First-principles data

PBEsol ΔSCF on r²SCAN geometries run on alpha-quartz silica, C–F complex (C_O–F_i), charge -1, atom: Si with 3 O at 1.64 to 1.66 Å and 1 C at 1.74 Å, 1.7 Å from the defect (remark: such values missed their lab check; the frozen core may make Si's shifts 10 to 20% too large) finished: core-level Si 2p binding-energy shift (relative to the perfect crystal) = -2.39 eV